Calculated properties

Q: What does r²SCAN give for Ca₂Mg(BO₃)₂ (C2/m, No. 12)?
A: The density is 3.24 g/cm³, the energy above competing phases is 7 meV/atom and the cohesive energy is 6.26 eV/atom.

Q: What does r2SCAN+U give for Magnéli phase V₇O₁₃?
A: The density is 4.66 g/cm³, the energy above competing phases is 4 meV/atom and the states at Fermi level is 0.08 per eV per atom.

Q: What does r2SCAN+rVV10 give for Sr5Bi2O2 (P4/mmm)?
A: The density is 5.75 g/cm³, the energy above competing phases is 61 meV/atom and the cohesive energy is 4.25 eV/atom.

Q: What does r2SCAN+rVV10 give for YBr₂Cl (C2/m, No. 12)?
A: The density is 3.54 g/cm³, the energy above competing phases is 13 meV/atom and the cohesive energy is 4.46 eV/atom.

In experiments on TiO2 (P42/mnm), the density is 4.26 g/cm³ (rutile, specific gravity) and the cohesive energy is 458 kcal/mol (rutile).
Q: What does r²SCAN give for rutile (titanium(IV) oxide)?
A: The density is 4.25 g/cm³, the energy above competing phases is 14 meV/atom and the cohesive energy is 6.77 eV/atom.

When V2C (hexagonal close-packed, P63/mmc) is measured, the density is 5.665 g/cm³.
Q: What does r²SCAN give for V₂C (vanadium hemicarbide) (Pbcn, No. 60)?
A: The density is 5.84 g/cm³, the energy above competing phases is 9 meV/atom, the cohesive energy is 6.22 eV/atom and the states at Fermi level is 0.46 per eV per atom.

Task: estimate the r2SCAN+rVV10 result for Rb2TeS4 (C2/m).
Answer: density 3.52 g/cm³, energy above competing phases 0 meV/atom and cohesive energy 3.11 eV/atom

Task: estimate the r²SCAN result for Nb6Co16Ge7 (Fm-3m).
Answer: density 9.09 g/cm³, energy above competing phases 111 meV/atom, cohesive energy 5.09 eV/atom and states at Fermi level 0.44 per eV per atom

Q: What does r²SCAN give for LaNi2Al3 (Cmcm)?
A: The density is 5.54 g/cm³, the energy above competing phases is -22 meV/atom, the cohesive energy is 4.66 eV/atom and the states at Fermi level is 0.42 per eV per atom.

Task: estimate the r²SCAN result for CeNiC₂ (Amm2, No. 38).
Answer: density 7.02 g/cm³, energy above competing phases -46 meV/atom, cohesive energy 6.30 eV/atom and states at Fermi level 0.46 per eV per atom

Task: estimate the r²SCAN result for YCo₂B₂ (I4/mmm, No. 139).
Answer: density 6.46 g/cm³, energy above competing phases -48 meV/atom, cohesive energy 5.72 eV/atom and states at Fermi level 0.30 per eV per atom

Q: What does r²SCAN give for BaIn₂C₂ (P3̄m1, No. 164)?
A: The density is 6.77 g/cm³, the energy above competing phases is 912 meV/atom and the cohesive energy is 3.89 eV/atom.

Task: estimate the r2SCAN+rVV10 result for CaFe2O4-type CaV₂O₄.
Answer: density 4.69 g/cm³, energy above competing phases -57 meV/atom and cohesive energy 6.29 eV/atom

In experiments on SiP (Cmc21), the density is 2.4 g/cm³ (powder).
Q: What does r2SCAN+rVV10 give for orthorhombic silicon monophosphide?
A: The density is 2.36 g/cm³, the energy above competing phases is -43 meV/atom and the cohesive energy is 4.35 eV/atom.

Task: estimate the r²SCAN result for Fe₂BeSi (I4/mmm, No. 139).
Answer: density 6.24 g/cm³, energy above competing phases 69 meV/atom, cohesive energy 4.62 eV/atom and states at Fermi level 0.55 per eV per atom

Task: estimate the r2SCAN+rVV10 result for NiAs-type titanium monoarsenide.
Answer: density 5.84 g/cm³, energy above competing phases 11 meV/atom, cohesive energy 5.06 eV/atom and states at Fermi level 0.79 per eV per atom